{"compound": "RbNaHgF6", "space_group": "P312, trigonal", "method": "HSE06", "sizes of the largest moments within atomic spheres (Hg) [μB]": 0.60, "sizes of the largest moments within atomic spheres (F) [μB]": 0.24}
{"compound": "NbNi3", "space_group": "Pmmn, orthorhombic", "method": "r2SCAN", "colour CIELAB (L*)": 82, "colour CIELAB (a*)": -1, "colour CIELAB (b*)": -1, "colour CIELAB (C*)": 1}
{"compound": "Sc3Pd2AuIn3", "space_group": "P-62m", "method": "r2SCAN", "mean Bader charge (Sc) [e]": 1.58, "mean Bader charge (Pd) [e]": -1.48, "mean Bader charge (Au) [e]": -1.36, "mean Bader charge (In) [e]": -0.14}
{"compound": "RbK2PuO5", "space_group": "Immm, orthorhombic", "method": "HSE06", "theoretical band gap [eV]": 3.28}
{"compound": "Sr2MoO4", "space_group": "Pbca, orthorhombic", "method": "r²SCAN+U", "largest spin moment within a sphere [μB]": 1.01, "mean spin splitting in the top 1 eV of filled states [eV]": 0.015, "mean spin splitting in the bottom 1 eV of empty states [eV]": 0.026, "best other order less best altermagnet [meV per magnetic atom]": -0.3}
{"compound": "Li2SrGeSe4", "space_group": "I-42m", "method": "r2SCAN", "distance to the next valence band [eV]": 0.39}
{"compound": "C12H10Cl2N2S2", "space_group": "Cc", "method": "r²SCAN+rVV10", "hole mass (at 10° from a) [m_e]": 3.4, "hole mass (at 10° from the normal to the ab plane) [m_e]": 7.0}
{"compound": "YMgTl", "space_group": "P-62m, hexagonal", "method": "r2SCAN", "interband ε2 (0.5 eV)": 21, "interband ε2 (0.75 eV)": 26, "interband ε2 (1 eV)": 40, "interband ε2 (1.25 eV)": 39, "interband ε2 (1.5 eV)": 33, "interband ε2 (2 eV)": 28}
{"compound": "CsRb2Cu3As2", "space_group": "R-3m", "method": "r²SCAN+rVV10 shifted to the HSE06 gap", "refractive index at 589 nm (across c)": 3.34, "refractive index at 589 nm (along c)": 2.93}
{"compound": "Ba2NiPt4Sn3", "space_group": "P-4m2", "method": "r2SCAN", "electrons per atom (filled shells, Sn 5s)": 1.6, "band centre from the Fermi level (filled shells, Sn 5s) [eV]": -7.64, "electrons per atom (filled shells, Sn 5p)": 2.9, "band centre from the Fermi level (filled shells, Sn 5p) [eV]": -3.22}
{"compound": "Y3Ga5Al6", "space_group": "Pmmn, orthorhombic", "method": "r2SCAN", "resistivity times mean free path along worst axis [×10⁻¹⁶ Ω m²]": 35.3}
{"compound": "RhPdCu6", "space_group": "P4/mmm, tetragonal", "method": "r2SCAN", "remark": "metallic, and in good metals electrons carry most of the heat", "electronic thermal conductivity by Wiedemann Franz at 300 K [W/(m K)]": 100, "bulk over shear modulus": 3.83, "longitudinal sound speed [km/s]": 4.89, "transverse sound speed [km/s]": 2.15, "mean sound speed [km/s]": 2.43, "Debye temperature [K]": 314, "minimum lattice thermal conductivity [W/(m K)]": 0.96}
{"compound": "HfNbN", "space_group": "P4/nmm", "method": "r2SCAN", "volume [Å³ per atom]": 14.1}
{"compound": "YCoIn2", "space_group": "Cmcm, orthorhombic", "method": "r2SCAN", "volume [Å³ per atom]": 21.1}
{"compound": "Chevrel-phase Mo3Se4", "method": "r2SCAN", "absorption of a small sphere in water (400 to 700 nm) [μm²/μm³]": 8.6, "absorption of a small sphere in water (700 to 1350 nm) [μm²/μm³]": 4.5}
{"compound": "Ca2Ag3F8", "space_group": "C2/m", "method": "r2SCAN", "volume [Å³ per atom]": 13.8}
{"compound": "Mg2PN3", "space_group": "Cmc2_1, orthorhombic", "method": "r²SCAN shifted to the HSE06 gap", "onset of direct absorption at 1 per μm [eV]": 5.93, "theoretical onset above band gap [eV]": 0.87, "onset of direct absorption at 10 per μm [eV]": 6.37, "direct absorption at 589 nm [per μm]": 0.00, "efficiency of an ideal solar cell 0.5 μm thick by direct absorption [%]": 0.0}
{"compound": "CsFeF4", "space_group": "Pmma, orthorhombic", "method": "r²SCAN+U", "elastic constant (C44) [GPa]": 19.6, "elastic constant (C55) [GPa]": 17.3, "elastic constant (C66) [GPa]": 22.0}
{"compound": "CdTe", "space_group": "P42/mnm", "method": "r²SCAN shifted to the HSE06 gap+SOC", "refractive index at 589 nm (across c)": 2.89, "refractive index at 589 nm (along c)": 2.92, "expt.": "CdTe (F-43m): refractive index 2.7 (mid-IR optics), refractive index 2.6 (at 10000 nm)"}
{"compound": "MoRh2Zn2", "space_group": "Cmmm, orthorhombic", "method": "r2SCAN", "colour CIELAB (L*)": 86, "colour CIELAB (a*)": -3, "colour CIELAB (b*)": 4, "colour CIELAB (C*)": 5}
{"compound": "Fr2PaBr6", "space_group": "Fm-3m, cubic", "method": "r²SCAN+rVV10", "mean Bader charge (Fr) [e]": 0.87, "mean Bader charge (Pa) [e]": 2.29, "mean Bader charge (Br) [e]": -0.67}
{"compound": "Ti3Cu2In2", "space_group": "Cmmm, orthorhombic", "method": "r2SCAN", "resistivity times mean free path along worst axis [×10⁻¹⁶ Ω m²]": 55.0}
{"compound": "Np2O2BrCl", "space_group": "P4mm, tetragonal", "method": "r²SCAN+U", "mean Bader basin volume (Np) [Å³]": 19.4, "mean Bader basin volume (O) [Å³]": 12.1, "mean Bader basin volume (Br) [Å³]": 29.6, "mean Bader basin volume (Cl) [Å³]": 25.9}
{"compound": "CaMn6SiO12", "space_group": "I4_1/acd, tetragonal", "method": "r²SCAN+U", "bulk over shear modulus": 2.88, "longitudinal sound speed [km/s]": 7.58, "transverse sound speed [km/s]": 3.69, "mean sound speed [km/s]": 4.15, "Debye temperature [K]": 562, "minimum lattice thermal conductivity [W/(m K)]": 1.7}
{"compound": "MgPt2AuO6", "space_group": "Cmmm, orthorhombic", "method": "r2SCAN", "states at the Fermi level [per eV per atom]": 0.23}
{"compound": "Pu2AsS", "space_group": "R-3m, rhombohedral", "method": "r2SCAN", "absorption of a small sphere in water (400 to 700 nm) [μm²/μm³]": 18, "absorption of a small sphere in water (700 to 1350 nm) [μm²/μm³]": 6.8}
{"compound": "LiCu6Al", "space_group": "P-6m2, hexagonal", "method": "r2SCAN", "quadrupole coupling size (Al) [MHz]": 0.728, "highest NQR line (Al) [MHz]": 0.218}
{"compound": "Ca2Pt4ZnSn3", "space_group": "P-4m2", "method": "r2SCAN", "electrons per atom (filled shells, Sn 5p)": 3.1, "band centre from the Fermi level (filled shells, Sn 5p) [eV]": -3.52}
{"compound": "Y5TaRu6", "space_group": "Immm, orthorhombic", "system": "recoil-free γ-ray resonance absorption by ruthenium-99", "method": "r2SCAN", "mean isomer shift against Ru metal [mm/s]": -0.16}
{"compound": "FeRhPdCu", "space_group": "F-43m, cubic", "method": "r2SCAN", "absorption of a small sphere in water (400 to 700 nm) [μm²/μm³]": 11, "absorption of a small sphere in water (700 to 1350 nm) [μm²/μm³]": 3.7}
{"compound": "Nb7Rh", "space_group": "R-3m, rhombohedral", "method": "r2SCAN", "absorption of a small sphere in water (400 to 700 nm) [μm²/μm³]": 12, "absorption of a small sphere in water (700 to 1350 nm) [μm²/μm³]": 3.1}
{"compound": "ScHfAl", "space_group": "I4mm, tetragonal", "method": "r2SCAN", "mean Bader basin volume (Sc) [Å³]": 13.1, "mean Bader basin volume (Hf) [Å³]": 24.0, "mean Bader basin volume (Al) [Å³]": 24.3}